{"formula": "BH2OH adsorbed on the Ru (0001) facet", "xc": "rev-vdW-DF2", "adsorption zero-point energy difference, adsorbed minus free state [eV]": -0.03, "net QTAIM charge on the adsorbate [e]": -0.22, "adsorption-induced work function change at a coverage of one adsorbate per 1.02 nm² [eV]": -0.39, "highest harmonic vibrational frequency of the adsorbate [cm^-1]": 3598}
{"formula": "a-SiO2", "case": "reaction Si-O + H2O → Si-OH + H-O of one molecule with one Si-O bond, at one 1.63 Å bond picked as typical, with the attacked Si bonded to 4 O, and the leaving O to 2 Si at an angle of 126° to the bond", "xc": "PBE0-D3(BJ) on r2SCAN+rVV10 geometries", "remark": "a learned potential made the glass", "theoretical band gap at Γ of the host cell before the molecule is added [eV]": 8.25, "theoretical band gap E_g of the simulation cell (Γ point, pre-reactive complex) [eV]": 7.63, "theoretical transition-state band gap at Γ [eV]": 7.65, "theoretical supercell band gap at Γ in the product state [eV]": 8.13}
{"formula": "a free-standing (110) film of 4 cation layers cut from polar orthorhombic (Pca21) ZrO2", "case": "polar axis c, bare", "xc": "one-shot HSE06 on r2SCAN+rVV10 orbitals and geometries", "remark": "not checked against measurements; the k-mesh can miss a band edge", "bulk-referenced electron affinity (average of the two surfaces) [eV]": 1.27}
{"formula": "gas-phase dissociation InF3(OMe2)⁺ (in loosely held pieces) → InF3 + Me2O⁺", "xc": "ωB97M-V//ωB97X-D3(BJ)", "remark": "not checked against measurements", "dissociation energy (T = 0 K) [eV]": 0.52}
{"formula": "initially clean Ir(111) after adsorption of 1.3 F atoms per nm²", "case": "reaction 1/2 F2(g) → F(surface), 0.76 nm² cell", "xc": "rev-vdW-DF2//r2SCAN+rVV10", "remark": "r2SCAN+rVV10 missed its lab check", "mean differential reaction energy over the range from zero to this coverage [eV]": -2.45}
{"formula": "purple gold (AuAl2)", "xc": "TASK", "remark": "not checked against measurements", "S_F, summed over both spins [Å⁻²]": 29.6, "average carrier speed at the Fermi level [×10⁵ m/s]": 12.8, "electronic density of states at the Fermi energy, N(E_F) [states/(eV atom)]": 0.279}
{"formula": "alpha-Al2O3", "sg": "R-3c", "case": "Mg on Al's site next to a vacancy of O, charge 0, spin 1/2, about C1 symmetry, nucleus: Al with 5 O at 1.79 to 1.98 Å, 3.72 Å from the atom with the most spin", "xc": "PBEsol on HSE06 geometries", "remark": "the isotropic part lacks core polarization", "²⁷Al Fermi contact coupling A_iso [MHz]": 44.2, "²⁷Al dipolar hyperfine coupling b (A_∥ = a_iso + 2b) [MHz]": 6.12}
{"formula": "electron-induced cleavage of a free SnF2(NH2) molecule into neutral SnF2, the NH2⁺ fragment ion and 2 outgoing electrons", "xc": "PBE0-D3(BJ)//ωB97X-D3(BJ)", "remark": "not checked against measurements", "thermodynamic threshold (T = 0 K) [eV]": 12.18}
{"formula": "SiCl* + H* → HCl* + Si* step on the Si-terminated (110) facet of Mo3Si", "xc": "optB88-vdW//rev-vdW-DF2", "remark": "not checked against measurements", "ΔE_rxn (species adsorbed separately) [eV]": 0.76}
{"formula": "the gas-phase dissociative ionization e⁻ + CoFCl → CoCl⁺ + F + 2 e⁻", "xc": "CCSD(T)//ωB97X-D3(BJ)", "remark": "not checked against measurements", "thermodynamic threshold (T = 0 K) [eV]": 13.87}
{"formula": "abstraction IrCl3(g) + H(g) → IrCl2(g) + HCl(g)", "xc": "ωB97M-V//ωB97X-D3(BJ)", "κ_Eckart (highest TS, 100 °C)": 1, "κ_Eckart (highest TS, 200 °C)": 1, "κ_Eckart (highest TS, 300 °C)": 1, "κ_Eckart (highest TS, 400 °C)": 1}
{"formula": "monoclinic HfO2", "sg": "P2_1/c", "case": "baddeleyite structure, axes a < b < c, β = 100°, in compression along [001], other stresses relaxed", "xc": "r²SCAN", "[010] lateral strain at a longitudinal compressive strain of 0.8% [%]": 0.3, "[010] lateral strain at a longitudinal compressive strain of 2% [%]": 0.7, "[010] lateral strain at a longitudinal compressive strain of 4% [%]": 1.2, "[010] lateral strain at a longitudinal compressive strain of 6% [%]": 1.7, "[010] lateral strain at a longitudinal compressive strain of 8% [%]": 2.1, "[010] lateral strain at a longitudinal compressive strain of 10% [%]": 2.4}
{"formula": "hexagonal Zr", "sg": "P6_3/mmc", "case": "N_i defect, under 1 bar of N2, if no compound forms", "xc": "PBEsol on rescaled r2SCAN geometries", "remark": "the same calculation in r2SCAN missed its lab check on heats of solution; beyond the dilute limit, so only a formal value", "common logarithm of the equilibrium N-to-host atom ratio in solid solution at 100 °C": 50.3, "common logarithm of the equilibrium N-to-host atom ratio in solid solution at 400 °C": 25.9, "common logarithm of the equilibrium N-to-host atom ratio in solid solution at 800 °C": 14.7}
{"formula": "Sc-doped wurtzite AlN with Sc on 8.33% of cation sites", "case": "(0001) film at 0% biaxial strain, one quasi-random Al44Sc4N48 cell, uniform polarization reversal through the layered hexagonal structure", "xc": "r²SCAN", "remark": "not checked against measurements", "energy barrier to polarisation reversal, ΔE_b [meV per formula unit]": 385.3, "energy offset of the reversed-polarization state from the starting state, without dopant migration [meV per formula unit]": 0.0}
{"formula": "bare, unpassivated (101) surface of the anatase polymorph of TiO2", "case": "Cl atom (bonded to Ti of the surface) of the adsorbed product of the step HfCl4 → HfCl3* + Cl*, coverage 0.86 per nm²", "xc": "HSE06 ΔSCF on r2SCAN+rVV10 geometries", "remark": "its lab check passed, but had no case like this; the product may have lower forms", "Cl 2p3/2 core-level binding energy (CLBE, from the surface's pre-adsorption vacuum level, aligned to one measured peak) [eV]": 203.19}
{"formula": "free-standing (-111) slab of monoclinic (P21/c) HfO2 with 6 cation layers", "case": "bare, doped with 2 Sm for Hf and 1 O vacancy per 44 Å² cell, dopants in the outermost cation layer", "xc": "PBEsol on r2SCAN+rVV10 geometries", "remark": "the same calculation in r2SCAN+rVV10 missed its lab check", "segregation energy from the film's middle (negative if favorable) [eV per Sm]": -1.295}